Cu2S3Zr (C2/m, No. 12) was studied in r2SCAN, where its atomic volume equals 19 Å³ per atom.